Simulation summary

According to DFT-HSE06, orthorhombic Ga$_{2}$BPAs$_{2}$ [Imm2] ((001)-plane biaxial strain: +1%) has a mean electron mass of 0.30 m_e. According to DFT-PBEsol, rhombohedral Fe$_{5}$Co$_{2}$Pt [R3m] ((0001)-plane biaxial strain: +4.5%) has a strain normal to the (0001) plane of -2.389 %. At the DFT-HSE06 level, BeAg2SiTe3S [P1] shows an energy of formation of -0.33 eV/atom. According to BEEF-vdW, WPt7 [Fm-3m] has an energy of formation of -0.05 eV/atom. At the DFT (LDA) level, tetragonal Cs$_{2}$GeCl$_{3}$Br [I4mm] shows a hole mass (harmonic mean over directions) of 0.170 m_e. According to MACE-MPA-0 (machine-learned potential), cubic Ta$_{3}$Ni [Pm-3n] (remark: without LO-TO splitting) has a top optical phonon of 117 cm-1. At the DFT-r2SCAN level, RhPdNi2Sn2 [P4mm] shows a density of 10.02 g/cm³, a mean distance to the nearest neighbour of 2.571 Å, a lattice constant a of 3.760 Å, a lattice constant c of 6.615 Å and a mean distance from the Sn site to its 9 nearest neighbours of 2.630 Å. At the DFT-PBEsol level, orthorhombic ordered In$_{0.875}$Al$_{0.125}$Sb [Amm2] (-1% strain applied along the [010] axis) shows a volume of 33.8 Å³/atom. At the DFT-HSE06 level, Fe3AlInSi3 [P-1] (-2% biaxial strain in the (001) plane) (remark: doubtful: two programs disagree under PBEsol) shows an energy relative to the unstrained cell of 12.85 meV/atom. According to rev-vdW-DF2, orthorhombic Au$_{2}$GeSe$_{3}$ [Cmc2$_{1}$] ((100)-plane biaxial strain: +1.5%) has a computed band gap of 0.74 eV. According to TASK, rhombohedral MgV$_{2}$ZrO$_{6}$ [R3] (spins antiparallel between neighbouring (0001) planes) (remark: doubtful: the run may have ended in a false, metastable or unconverged electronic or spin state) has a density of states within about 0.4 eV of the Fermi level of 0.608 states/eV per atom, a spin polarisation near the Fermi level of 25.20 % and a largest spin moment on one atom of 1.944 μB. According to MGGAC, monoclinic Hf$_{2}$TiIrO$_{8}$ [C2/m] has a computed band gap of 0.00 eV.